compound, symmetry, case, functional, remark, work function [eV]
BaSrIn, -, "film, in (110) orientation,, thickness ~14 Å, La replacing the outermost Ba atoms", HSE06 hybrid DFT, -, 3.00
Sr2RhCuO6, -, "film, in (100) orientation,, thickness ~10 Å, C replacing the outermost O atoms", DFT (PBEsol), -, 5.02
Os2B3, P63/mmc, "(10-10) facet, slab thickness = 7.6 Å", BEEF-vdW, -, 5.43
Cr2Mn, -, "film, in (0001) orientation,, ≈12-Å-thick layer, film plane {111} in the underlying cubic frame, outermost Cr exchanged for W", r2SCAN meta-GGA, doubtful, 4.02
Nb5Bi, Cmmm, "(1 0 0) facet, slab thickness = 4.6 Å", DFT (PBEsol), -, 4.35
Sc5HfZn6, -, "film, in (010) orientation,, ≈14-Å-thick layer, film plane {110} in the underlying cubic frame, outermost Sc exchanged for Lu", HSEsol, -, 3.70
TiV5, C2/m, "(110) surface, 3.6 Å film", HSE06 hybrid DFT, -, 3.97
Fe2CoPt2Ni, P4mm, "(110) surface, 3.7 Å film", HSE06 hybrid DFT, doubtful, 4.63
Zr2SeTe3, P-3m1, "sheet, 2 layers", DFT-LDA, -, 5.24
PtNi2Cu3, P-6m2, "(11-20) facet, slab thickness = 6.4 Å", HISS, doubtful, 4.52
MnRh2Al3, P4/mmm, "(1 1 0) facet, slab thickness = 8.3 Å", r2SCAN meta-GGA, doubtful, 4.76
PtCu3, I4/mmm, "(100) surface, 5.6 Å film", rev-vdW-DF2, -, 5.18